{"formula": "Cd₂SnS₃", "sg": "P3̄m1, no. 164", "xc": "MACE-MPA-0 (machine-learned potential)", "heat of formation [eV/atom]": -0.47}
{"formula": "Pt₁₀PbGe", "sg": "Pmmm, no. 47", "xc": "r²SCAN+rVV10", "heat of formation [eV/atom]": -0.08}
{"formula": "Ca2HfTiO6", "sg": "P4/mcc", "xc": "HSE06", "heat of formation [eV/atom]": -3.39}
{"formula": "HgPbZnCdS₄", "sg": "Cm, no. 8", "xc": "PBEsol", "heat of formation [eV/atom]": -0.44}
{"formula": "Sn₂CdS₃", "sg": "Cmmm, no. 65", "case": "ordered, space group Cmmm", "xc": "r²SCAN", "heat of formation [eV/atom]": -0.50}
{"formula": "LiCdBN₂", "sg": "I4̄m2, no. 119", "xc": "r²SCAN", "heat of formation [eV/atom]": -0.53}
{"formula": "Nb₂Rh₂AlSb", "sg": "I4̄2d, no. 122", "xc": "MS2", "remark": "doubtful: it includes the strain energy of another functional's geometry", "heat of formation [eV/atom]": -0.55}
{"formula": "KPdAu₃C₆N₆", "sg": "P312, no. 149", "xc": "TPSS", "remark": "doubtful: it includes the strain energy of another functional's geometry", "heat of formation [eV/atom]": 0.32}
{"formula": "Nb₄TaC₄", "sg": "I4/m, no. 87", "xc": "r²SCAN", "heat of formation [eV/atom]": -0.72}
{"formula": "PdAu₅In₂", "sg": "Pmm2, no. 25", "xc": "PBEsol", "heat of formation [eV/atom]": -0.21}
{"formula": "HfIr₅Sn₄", "sg": "P4/mmm, no. 123", "xc": "r²SCAN", "heat of formation [eV/atom]": -0.15}
{"formula": "Cr₄HfSe₈", "sg": "P3̄m1, no. 164", "xc": "SevenNet-l3i5 (machine-learned potential)", "heat of formation [eV/atom]": -0.70}
{"formula": "Sr₂Pd₃ZnGe₄", "sg": "P4̄m2, no. 115", "xc": "PBEsol", "heat of formation [eV/atom]": -0.65}
{"formula": "Au3TaTe4", "sg": "P-42m", "xc": "HSE06", "remark": "doubtful: it includes the strain energy of another functional's geometry", "heat of formation [eV/atom]": -0.12}
{"formula": "Y₂Pd₃ZnSi₄", "sg": "P4̄m2, no. 115", "xc": "vdW-DF3-opt1", "heat of formation [eV/atom]": -0.82}
{"formula": "CdZn3O4", "sg": "R-3m", "xc": "RPA@r²SCAN", "heat of formation [eV/atom]": -1.52}
{"formula": "Pb₇SnTe₈", "sg": "Fm3̄m, no. 225", "xc": "PBEsol", "heat of formation [eV/atom]": -0.35}
{"formula": "Hg₃SnSe₃Te", "sg": "Amm2, no. 38", "xc": "r²SCAN", "heat of formation [eV/atom]": -0.18}
{"formula": "Sc₂TaVO₈", "sg": "Amm2, no. 38", "xc": "r²SCAN", "heat of formation [eV/atom]": -3.23}
{"formula": "SrAu₃Ge", "sg": "P4/nmm, no. 129", "xc": "SevenNet-0 (machine-learned potential)", "heat of formation [eV/atom]": -0.54}
{"formula": "Hg₅S₂SeTe₂", "sg": "C2/m, no. 12", "xc": "MACE-MPA-0 (machine-learned potential)", "heat of formation [eV/atom]": -0.02}
{"formula": "Cd₃BeTe₄", "sg": "R3m, no. 160", "xc": "PBEsol", "heat of formation [eV/atom]": -0.30}
{"formula": "YPd5Al2", "sg": "I4/mmm", "xc": "r²SCAN", "heat of formation [eV/atom]": -0.97}
{"formula": "AlGa₃S₄Cl₄", "sg": "Cm, no. 8", "xc": "LDA", "heat of formation [eV/atom]": -1.11}